Simulation summary

Task: estimate the LDA result for As4Se3 [R-3m] (remark: doubtful: it relaxed to a cell whose proportions differ from the given one's by over 8%).
Answer: volume 21 Å³/atom